Calculated properties

Crystal & Case & Method & Remark & ΔE_diss(0 K) [eV] \\
\hline
gas-phase S2F2 fragmenting into SSF and atomic fluorine & parent molecule: disulfur difluoride & CCSD(T)//ωB97X-D3(BJ) & not checked against measurements & 3.10 \\
gas-phase dissociation GaMe(NH3) → Ga(NH3) + CH3 & - & B2GP-PLYP-D3(BJ)//ωB97X-D3(BJ) & not checked against measurements & 2.59 \\
the gas-phase dissociation SnCl2(CO) → SnCl(CO) + Cl & - & ωB97M-V//ωB97X-D3(BJ) & not checked against measurements & 3.93 \\
the gas-phase dissociation YBr → Y + Br & - & r2SCAN-D4//ωB97X-D3(BJ) & not checked against measurements; includes a large, rough spin-orbit shift; an atom's spin-orbit lowering may be too small & 4.32 \\
gas-phase SbCl2(SH) fragmenting into SbCl(SH) and atomic chlorine & - & ωB97M-V//ωB97X-D3(BJ) & not checked against measurements & 3.33 \\
gas-phase dissociation TiCpMe3 → TiMe3 + Cp & - & r2SCAN-D4//ωB97X-D3(BJ) & not checked against measurements & 3.73 \\
gas-phase dissociation GaCl(NMe3) → GaCl + NMe3 & - & PBE0-D3(BJ)//ωB97X-D3(BJ) & not checked against measurements & 0.59 \\
the gas-phase dissociation TiF(NMe2) → TiF + NMe2 & - & B2GP-PLYP-D3(BJ)//ωB97X-D3(BJ) & not checked against measurements & 3.60 \\
gas-phase ZrCl2I fragmenting into ZrClI and atomic chlorine & - & PBE0-D3(BJ)//ωB97X-D3(BJ) & not checked against measurements & 5.18 \\
AlH3(CO) → AlH3 + CO (gas phase) & - & B2GP-PLYP-D3(BJ)//ωB97X-D3(BJ) & not checked against measurements & 0.42 \\
gas-phase TaH2Cl3 fragmenting into TaHCl3 and atomic hydrogen & - & r2SCAN-D4//ωB97X-D3(BJ) & not checked against measurements & 2.60 \\
gas-phase dissociation Ti(NMe2)2(OH)2 → Ti(NMe2)2(OH) + OH & - & B2GP-PLYP-D3(BJ)//ωB97X-D3(BJ) & not checked against measurements & 4.94 \\
the gas-phase dissociation SnMe3(SiCl3) → SnMe2(SiCl3) + CH3 & - & r2SCAN-D4//ωB97X-D3(BJ) & not checked against measurements & 2.63 \\
WF5(NH2) → WF5 + NH2 (gas phase) & - & ωB97M-V//ωB97X-D3(BJ) & not checked against measurements & 3.23 \\
gas-phase RuCl(OH) fragmenting into Ru(OH) and atomic chlorine & - & B2GP-PLYP-D3(BJ)//ωB97X-D3(BJ) & not checked against measurements & 4.19 \\
gas-phase SF4Br fragmenting into SF3Br and atomic fluorine & - & CCSD(T)//ωB97X-D3(BJ) & not checked against measurements; a species has a lower, rearranged form; the neutral has a lower form & 1.42 \\